First-principles data

largely disordered Mg3V gate on a-Al2O3, with 7 interfacial O atoms per nm² by DFT-r2SCAN (remark: a learned potential made the glass) => metal work function after separation from the dielectric 3.428 eV
ScH2 deposited on ZnO (10-10) by DFT-r2SCAN => interfacial energy γ -2.46 J/m2
Sn (110) grown on LaOS (111) by r2SCAN+rVV10 => closest atomic contact across the interface 2.68 Å, dipole potential step across the interface 1.23 eV
PtGe (001) contact to BiOF (001) by r2SCAN+rVV10 with HSE06 band edges (remark: this method failed a lab check: a barrier's change between two metals on one substrate) => barrier height ΦBp 3.84 eV
MoIr3 on Ga2AsSb(001) by r2SCAN with HSE06 band edges (remark: this method failed its lab check) => barrier height ΦBn 0.11 eV, barrier height ΦBp 0.30 eV
AlInN2 (010) [wurtzite (10-10)] grown on Ta3N5 (110) by r2SCAN+rVV10 => interfacial work of separation 2.45 J/m2, closest atomic contact across the interface 2.10 Å, dipole potential step across the interface -0.90 eV
interfacial Zn occupying the Ga site at the Pd(001)/GaAs(001) contact, 1.56×10¹⁴ per cm² by DFT-HSE06 (remark: the reference site may not be converged; an idealized interface; the same calculation in r2SCAN failed its lab check on Si and Ge) => E_seg (relative to bulk GaAs) -0.55 eV
crystalline W3YN4 gate on a-HfSiO4, with 7 interfacial O atoms per nm² by r2SCAN with HSE06 band edges (remark: a learned potential made the glass; doubtful) => barrier height ΦBp 3.96 eV